Calculated properties

At the PBE+U level, Ca3Ni2O6 [R-3c] shows a largest local spin magnetic moment μ_spin of 1.760 Bohr magnetons.